Calculated properties

At the HSE06 level, Au on Si's site next to Ga on Si's site in diamond cubic Si (Fd-3m) (charge -1, spin 1/2, about Cs symmetry) shows a combined contribution of all gold atoms to the net spin magnetisation of 0.18 electrons, a combined contribution of all gallium atoms to the net spin magnetisation of 0.01 electrons and a combined contribution of all silicon atoms to the net spin magnetisation of 0.81 electrons.
At the PBEsol on HSE06 geometries level, substitutional Au on the Mg site (Au_Mg) in magnesium monoxide (MgO) (charge 0, spin 1/2, about D4h symmetry) shows a combined contribution of all gold atoms to the net spin magnetisation of 0.49 electrons, a combined contribution of all magnesium atoms to the net spin magnetisation of 0.02 electrons and a combined contribution of all oxygen atoms to the net spin magnetisation of 0.49 electrons.